Computed values

C15 CaAl2 by phonons alone in r²SCAN, at 300 K -> mean free path of electrons at 300 K in r2SCAN 12.0 nm
ScTi2Os3 [P4/mmm, No. 123] by phonons alone in r²SCAN, at 300 K -> mean free path of electrons at 300 K in r2SCAN 26.6 nm
Hf2GeTeSe [R3m] by phonons alone in r²SCAN, at 300 K -> mean free path of electrons at 300 K in r2SCAN 12.0 nm
L12 ZrPt3 by phonons alone in r²SCAN, at 300 K -> mean free path of electrons at 300 K in r2SCAN 92.4 nm
Li2AgAl5 [P4/mmm, No. 123] by phonons alone in r²SCAN, at 300 K -> mean free path of electrons at 300 K in r2SCAN 15.8 nm
Pt2Be2Si [P3m1, No. 156] by phonons alone in r²SCAN, at 300 K -> mean free path of electrons at 300 K in r2SCAN 7.7 nm
ScTi2N2 [Immm, No. 71] by phonons alone in r²SCAN, at 300 K -> mean free path of electrons at 300 K in r2SCAN 5.6 nm
TaGaAl2 [I4/mmm, No. 139] by phonons alone in r²SCAN, at 300 K -> mean free path of electrons at 300 K in r2SCAN 34.1 nm
NiCuSn2 [P-3m1] by phonons alone in r²SCAN, at 300 K -> mean free path of electrons at 300 K in r2SCAN 14.9 nm
ScAsTe [P4/nmm, No. 129] by phonons alone in r²SCAN, at 300 K -> mean free path of electrons at 300 K in r2SCAN 4.3 nm
CaNiIn4 [Cmcm, No. 63] by phonons alone in r²SCAN, at 300 K -> mean free path of electrons at 300 K in r2SCAN 12.0 nm
La2PI2 [P-3m1, No. 164] by phonons alone in r²SCAN, at 300 K -> mean free path of electrons at 300 K in r2SCAN 6.9 nm